Calculated properties

We ran ωB97M-V//ωB97X-D3(BJ) on the gas-phase dissociation Ni(dmap)2⁺ → Ni(dmap)⁺ + dmap (dmap: 1-dimethylamino-2-propoxo) (remark: not checked against measurements) and found that its dissociation energy at 0 K is 4.53 eV.

We ran RPBE-D3//r2SCAN+rVV10 on atomic O adsorbed on fluorinated wurtzite ZnO(0001), with 5.6 bridging F per nm² (0.92/nm² coverage) (remark: not checked against measurements; the slab has an unscreened polarization field; a bond of the surface opens) and found that its ΔE_ads (negative means binding) is -1.79 eV and its Ead referenced to 0.5 O2 is 1.10 eV.

We ran ωB97M-V//ωB97X-D3(BJ) on the gas-phase reaction e + SeF4 → SeF3 + F⁺ + 2e (remark: not checked against measurements) and found that its thermochemical threshold at 0 K is 21.29 eV.

When the band of the rock of CH3 bonded to C (mixed with the twist of CH2 bonded to C and S; the higher in wavenumber of 2 such; one mode per cell) at the reacting site after the step EtSH → SEt* + H* (EtSH dissociates at a bond to H) on bare Ru(0001) (1.0 nm² cell) is calculated with r2SCAN+rVV10 (remark: such values missed their lab check in r2SCAN+rVV10; the product may have lower forms), the harmonic vibrational frequency is 1244 cm^-1 and the harmonic freq. (deuterated, H → D) is 973 cm^-1.

When the reaction of the Ta2O5 model cluster TaO(OH)2-OTaO(OH)2 with two molecules of HF in water that breaks the Ta–O bond (route starting with metal binding of the new group, in 1 M pre-associated etchant with 3 extra explicit solvent waters) is calculated with ωB97M-V/SMD//B3LYP-D4 (remark: this method missed its lab check; includes the metal's uptake of water; the metal may hold too few waters; forms with a further bridge, which can be much lower, were left out), the electronic energy of the product complex relative to the isolated reactants is -217.3 kJ/mol.

When the Σ35 (513)[11-2] symmetric tilt grain boundary in fcc Ir is calculated with DFT (PBEsol) (remark: the same calculation in r2SCAN missed its lab check), the γGB is 1.777 J/m^2.

When the reaction S(surface) + HCl(g) + 1/2 H2(g) → Cl(surface) + H2S(g) on 1L MoS2, chlorine-for-sulfur substitution, 11.5 atoms/nm² (cell area 1.40 nm²) is calculated with RPBE//r2SCAN+rVV10 (remark: not checked against measurements), the mean differential reaction energy over the range from zero to this coverage is 1.19 eV and the mean reaction energy between 8.6 nm⁻² and this coverage is 0.72 eV.

We ran ωB97M-V/C-PCM//B3LYP-D4 on NH3 + SiH2(GeH3)2 → SiH2(NH2)(GeH3) + GeH4 (in water) (1 M undissociated species in pure water, implicit solvent only) (remark: checked against only a few measurements) and found that its free-energy change ΔG from reactants to products at 25 °C is -20.1 kJ/mol.

When thermal ALD of Rh on Rh(111) from Rh(CH2CHCH2)3, then N2O (doses: 10 Pa for 2 s then 100 Pa for 10 s, with 5 s purges) is calculated with a mean-field microkinetic model on r2SCAN+rVV10//rev-vdW-DF2 (worse than guessing on published processes) (remark: this model missed its lab check; the model has no sink for the precursor's carbon, so any that stays limits growth; the slab's lower magnetic state isn't used; no growth of Rh, with solid C favoured; that may be false, as this functional puts deposition too far uphill; not yet steady), the net GPC (Rh, 200 °C) is 0.025 atoms/nm².

When an ordered monolayer of the amine C18H39N (R-NH2 → RNH2*, R = octadecyl) on clean (001) surface of monoclinic WO3 (molecular coverage 1.84 nm⁻², 1 per periodic cell) is calculated with BEEF-vdW on rev-vdW-DF2 geometries (remark: not checked against measurements), the per-molecule reaction energy ΔEr (from the uncoated surface and gaseous reactant, ΔEr < 0 favorable) is -2.17 eV.

We ran DFT (r2SCAN) on a Ga atom (neighbours O at 1.80, 1.87 and 1.90 Å; H at 1.59 Å; nearest metal In at 3.03 Å; 1.59 Å from the defect) at an O vacancy holding one H (charge -1; as H on metal; the missing O was bonded to 2 In and 1 Ga; nearest metals Ga at 2.0 Å, In at 2.7 Å, In at 3.0 Å, In at 3.1 Å and In at 3.4 Å) in amorphous In-Ga-Zn-O (In:Ga:Zn = 10:1:1) (remark: not checked against measurements; a learned potential made the glass; it may ionize in a larger cell; metals trap two of the electrons, and in HSE06 such forms are almost never as stable as charge +1; includes a lasting rearrangement of the glass; without the cell's charged background, about 0.2 eV higher per unit of positive charge; with the core hole its sign may differ) and found that its initial-state contribution to the Ga 1s binding energy shift from the average over Ga atoms in the defect-free film is 0.34 eV and its initial-state Ga 1s core-level binding energy shift relative to the same atom in the defect-free structure is 0.49 eV.

When In-site Mg near the a-HfO2/a-In2O3 interface (3.0 angstroms inside the In2O3 (amorphous) from interface 1) is calculated with HISS (remark: one site in one model; includes a wider rearrangement of the stack; the same calculation in HSE06 missed its lab check), the thermodynamic charge-state transition energy (+1/-1) measured from the valence band top of amorphous In2O3 is 1.77 eV.

We ran PBE0-D3(BJ)//ωB97X-D3(BJ) on the gas-phase dissociative electron attachment e⁻ + SnMe3(Me-amd) → SnMe2(Me-amd)⁻ (rearranged) + CH3 (Me-amd: N,N'-dimethylacetamidinato) (remark: not checked against measurements) and found that its thermochemical threshold at 0 K is 1.02 eV.

When substitutional Cl on Al sites at the IrAl(110)/TaN(0001) interface (WC-type TaN, Ta-terminated) (one solute atom per 1.14 nm², matched at 9:16 surface cells, rotated by 5.9°, TaN strained by -0.4% and -4.2%) is calculated with DFT (PBEsol) (remark: the same calculation in r2SCAN missed its lab check; an idealized interface, with no sites tried inside the TaN; the conductor would break within itself first), the solute-induced change in the work of separation per solute atom in the Rice-Wang model, solute on the IrAl side after fracture (negative = embrittling) is -1.73 eV.

We ran scalar-relativistic r2SCAN on an isolated neutral C–Y atom pair (energetically lowest electronic state obtained) and found that its ε_HOMO(R = 1.5 Å) is -3.47 eV and its ε_HOMO(R = 1.6 Å) is -3.63 eV.

When slip by 1/6[11-2] on (111) in AlAs (F-43m) (in the glide set, under 2% compressive biaxial strain in the plane) is calculated with DFT (r2SCAN) (remark: not checked against measurements), the γus (normal relaxation only) is 1450 mJ/m², the fractional slip displacement at the energy maximum, relaxed only along the plane normal is 0.5, the τ_max (relaxed only along the normal) is 20.79 GPa and the generalised stacking fault energy at complete slip, with relaxation restricted to the normal direction is 16.9 mJ/m².

We ran r2SCAN+rVV10 with HSE06 band edges on chromium replacing molybdenum (Cr_Mo) in 2H-molybdenum(IV) selenide (remark: this method missed its lab check) and found that its lowest value of q among the stable charge states is -1 e.

We ran harmonic transition-state theory on r2SCAN+rVV10//rev-vdW-DF2 on the splitting of surface-bound CoO into adsorbed cobalt and oxygen atoms on Co(0001) (remark: the same calculation in rev-vdW-DF2 missed its lab check on barriers; the saddle has no imaginary mode on a rigid slab) and found that its log10 kf(200 °C) in s⁻¹ is 10.4, its log10 kf(300 °C) in s⁻¹ is 10.8, its log10 kf(400 °C) in s⁻¹ is 11.0 and its log₁₀(k_−1/s⁻¹), reverse step, per site with θ = 1 for each reacting adsorbate, T = 300 °C is 11.0.

When the complex formed by carbon replacing silicon and the lithium interstitial (C_Si–Li_i) in alpha-quartz silicon(IV) oxide (charge +1, C2 symmetry, local vibrational mode: the highest of 3, in a phonon gap) is calculated with RPBE at r2SCAN's lattice (remark: its lab check passed, but had no case like this), the harmonic frequency is 935 cm^-1.

When the phosphorus interstitial (P_i) in Mo (molybdenum) (No. 229) is calculated with LAK + defect scattering theory, the dilute-limit defect resistivity per at.% is 12.4 μΩ cm per at.%.

We ran LAK on r2SCAN geometries on an O atom (bonded to 1 In and 3 Zn; to 1 In and 4 Zn without the defect; 3.90 Å from the defect) at interstitial H (charge -1; as H on metal; nearest metals Zn at 1.6 Å, Zn at 1.9 Å, In at 2.7 Å, Zn at 2.9 Å and Zn at 2.9 Å) in amorphous In-Zn oxide (In:Zn = 1:3) (remark: such values missed their lab check; a learned potential made the glass; usually not the lowest form at this charge; includes a lasting rearrangement of the glass) and found that its ¹⁷O C_Q is 2.73 MHz.

We ran PBE0-D3(BJ)//ωB97X-D3(BJ) on the gas-phase dissociative ionization e⁻ + InMe(OH2) → In(OH2) + CH3⁺ + 2 e⁻ (remark: not checked against measurements) and found that its thermochemical threshold at 0 K is 12.22 eV.

We ran ωB97M-V/SMD//B3LYP-D4 with no outer waters and a literature proton hydration energy on [TaF5(OH)]⁻ = [TaOF5]²⁻ + H⁺ (aqueous) (remark: this method missed its lab check; the method's mean absolute error on like measurements is 4.1 log units) and found that its pKa (25 °C) is 7.4 and its standard free energy of reaction (ΔG°_r, 25 °C) is 42.1 kJ/mol.

When Si-O hydrolysis aided by H2NCH2CH2NH2 (aqueous, SiO2 modeled as the cluster Si(OSiH3)2(OH)-OSiH3) (explicit solvation by 3 further H2O, 1 mol dm⁻³ etchant, by an associative mechanism) is calculated with ωB97M-V/SMD//B3LYP-D4 (remark: this method missed its lab check), the gas-phase electronic contribution to ΔG‡ at 25 °C is -9.8 kJ/mol, the contribution of implicit solvation to the free energy of activation at 25 °C is -14.4 kJ/mol, the zero-point correction to the Gibbs free energy barrier at 25 °C is 7.0 kJ/mol, the thermal contribution to the activation enthalpy (excluding zero-point energy) at 25 °C is -4.7 kJ/mol and the contribution of the entropy of activation to ΔG‡ at 25 °C (−TΔS‡) is 70.1 kJ/mol.